DFT results

SnSiO<sub>4</sub> in Cmmm, No. 65, applied [001]–[010] shear of +6.75%
functional: r2SCAN+D3(BJ)
calculated bandgap: 3.06 eV